Q: What does rMS-RPBEl give for WTaHf₂C₄ (I4/mmm) (remark: doubtful: it includes the strain energy of another functional's geometry)?
A: The energy of formation is -0.59 eV per atom.

Q: What does PET-OMAD-S (machine-learned potential) give for Zn₂MgSe₂Te (P3m1)?
A: The energy of formation is -0.67 eV per atom.

Task: estimate the PBEsol result for Fr3At2IBr3Cl3 (Cm).
Answer: energy of formation -1.19 eV per atom

Task: estimate the PBEsol result for Li₃NaB₂F₁₀ (C2/m).
Answer: energy of formation -2.93 eV per atom

Task: estimate the mBEEF result for MnK₂H₅ (P4/mmm) (remark: not the ground state; doubtful: it includes the strain energy of another functional's geometry).
Answer: energy of formation -0.17 eV per atom

Task: estimate the r²SCAN result for TaRu2Cu (I-4m2).
Answer: energy of formation -0.05 eV per atom

Task: estimate the LAK result for PdBaO₃ (P6₃/mmc).
Answer: energy of formation -1.72 eV per atom

Task: estimate the PBEsol result for TaYB₄ (P6/mmm).
Answer: energy of formation -0.81 eV per atom

Q: What does r²SCAN give for NiSr₂Ge (R3m)?
A: The energy of formation is -0.42 eV per atom.

Task: estimate the AM05 result for Ni₂HfSi₂ (I4/mmm).
Answer: energy of formation -0.86 eV per atom

Task: estimate the r²SCAN result for Zr₂HfO (Cmmm).
Answer: energy of formation -1.49 eV per atom

Task: estimate the r²SCAN result for SrIrZn (P-6m2).
Answer: energy of formation -0.27 eV per atom